DFT results

Calculations on a complex of a magnesium substitutional on silicon and a carbon substitutional on silicon in α-quartz silicon dioxide (P3₂21, No. 154) (charge -2, atom: C with 4 O at 1.28 to 1.46 Å, part of the defect) with HSE06 ΔSCF on r²SCAN geometries (remark: such values missed their lab check) yield a C 1s binding energy minus that of carbon substituting for silicon in charge state 0 of -2.86 eV.